First-principles data

Calculations on TaWNb2S8 (P3m1) with SCAN+rVV10 yield a cell volume per atom of 19.2 Å³ per atom.
Calculations on Ti3MoSi2 (Fmm2) (+1% uniaxial strain along [010]) with LDA yield a cell volume per atom of 14.5 Å³ per atom.
Calculations on ZrSnO4 (Cmmm) with HSE06 yield a cell volume per atom of 12.4 Å³ per atom.
Calculations on Mg2Ta2O7 (C2/m) with r2SCAN yield a cell volume per atom of 13.5 Å³ per atom.